With DFT-r2SCAN, we obtain for the (11-20) surface of SnSi8C (R3m) (7.5 Å film) (remark: doubtful: it includes the strain energy of another functional's geometry) a γ_surf of 0.90 J m-2.

Calculations on the (110) surface of Ti3Zn2Ga (P4/mmm) (film thickness 5.9 Å) with DFT-PBEsol yield a γ_surf of 1.86 J m-2.

Calculations on the (11-20) surface of In2CoNiSb2 (R3m) (film thickness 6.5 Å) with DFT-PBEsol yield a γ_surf of 0.90 J m-2.

Calculations on the (001) surface of TiPdP (Pnma) (film thickness 7.3 Å) with SevenNet-l3i5 (machine-learned potential) yield a γ_surf of 1.20 J m-2.

With DFT-r2SCAN, we obtain for the (010) surface of Zr2Ti3Ni2 (C2/m) (film thickness 9.7 Å) a γ_surf of 2.10 J m-2.

Calculations on the (010) surface of ZrNi5B2 (Immm) (15.2 Å film) with DFT-PBEsol yield a γ_surf of 2.74 J m-2.

With PET-OMat-S (machine-learned potential), we obtain for the (001) surface of Fe6PtNi2 (C2/m) (10.5 Å film) a γ_surf of 2.42 J m-2.

Calculations on the (010) surface of Ni3AgSn2Bi (Cm) (6.3 Å film) with DFT (LDA) (remark: doubtful: it includes the strain energy of another functional's geometry) yield a γ_surf of 1.16 J m-2.